Calculated properties

HSE06 predicts that hexagonal Sn<sub>2</sub>In<sub>3</sub>RhLa<sub>3</sub> (space group P-62m) (remark: doubtful: it includes the strain energy of another functional's geometry) has an energy of formation of -0.9 eV per atom.
BEEF-vdW gives tetragonal SnAg<sub>4</sub>Se<sub>5</sub> (space group I4/m) (remark: doubtful: it includes the strain energy of another functional's geometry) an energy of formation of -0.1 eV per atom.
GGA-PBEsol predicts that monoclinic GaAlNa<sub>2</sub>P<sub>2</sub>H<sub>2</sub> (space group Cm) has an energy of formation of -0.4 eV per atom.
GGA-PBEsol gives K4InGa3S8 (space group P1) an energy of formation of -1.0 eV per atom.
HSE06 predicts that rhombohedral AlIn<sub>3</sub>P<sub>4</sub> (space group R-3m) (remark: doubtful: it includes the strain energy of another functional's geometry) has an energy of formation of -0.1 eV per atom.
r²SCAN gives monoclinic Co<sub>2</sub>Sc<sub>5</sub> (space group C2/c) an energy of formation of -0.2 eV per atom.
OFR2 gives monoclinic Sn<sub>2</sub>In<sub>2</sub>Ag<sub>3</sub> (space group C2/m) (remark: doubtful: it includes the strain energy of another functional's geometry) an energy of formation of 0.0 eV per atom.
LDA predicts that monoclinic Ga<sub>2</sub>Ba<sub>2</sub>O<sub>5</sub> (space group C2/m) (remark: doubtful: it includes the strain energy of another functional's geometry) has an energy of formation of -2.5 eV per atom.
r2SCAN+rVV10 gives a two-dimensional (2D) nanosheet of monoclinic ReMoTaSe<sub>6</sub> (space group Cm) (1-layer slab) an energy of formation of -0.7 eV per atom.
OFR2 predicts that orthorhombic IrCoTa<sub>2</sub>Ge<sub>2</sub> (space group Pmc2<sub>1</sub>) (remark: doubtful: it includes the strain energy of another functional's geometry) has an energy of formation of -0.4 eV per atom.
MACE-MPA-0 (machine-learned potential) predicts that cubic TcCs<sub>2</sub>Br<sub>6</sub> (space group Fm-3m) has an energy of formation of -1.3 eV per atom.
rev-vdW-DF2 predicts that monoclinic BiScSb<sub>2</sub>S<sub>3</sub>Te<sub>3</sub> (space group Pm) has an energy of formation of -0.6 eV per atom.
GGA-PBEsol predicts that monoclinic GaIn<sub>7</sub>As<sub>6</sub>Sb<sub>2</sub> (space group Pm) has an energy of formation of -0.2 eV per atom.
HSE06 gives orthorhombic Bi<sub>2</sub>BaO<sub>6</sub> (space group Fddd) an energy of formation of -1.3 eV per atom.
rVV10 gives Co3RhTe4Br4 (space group R3m) an energy of formation of -0.4 eV per atom.
r2SCAN+rVV10 gives a sheet of Sn5Ge3O8 (space group Pmm2) (1 layer) an energy of formation of -1.3 eV per atom.
r²SCAN gives Mg4Au3In (space group R-3m) an energy of formation of -0.5 eV per atom.
GAM predicts that monoclinic Ba<sub>2</sub>GeTe<sub>4</sub> (space group P2<sub>1</sub>/m) has an energy of formation of -0.9 eV per atom.
r²SCAN gives Ru5AuGa6 (space group Immm) an energy of formation of -0.3 eV per atom.
HSE06 gives CsRbMgI4 (space group I4mm) an energy of formation of -1.5 eV per atom.
r²SCAN gives cubic NiIrTiSc (space group F-43m) an energy of formation of -0.7 eV per atom.
WC gives tetragonal Zn<sub>5</sub>SeTe<sub>4</sub> (space group I-4) (remark: doubtful: it includes the strain energy of another functional's geometry) an energy of formation of -0.4 eV per atom.
r²SCAN gives Zr2V2MoIr (space group Cmcm) an energy of formation of -0.5 eV per atom.
OFR2 gives tetragonal Ca<sub>5</sub>Se<sub>4</sub>Te (space group I4/m) (remark: doubtful: it includes the strain energy of another functional's geometry) an energy of formation of -2.1 eV per atom.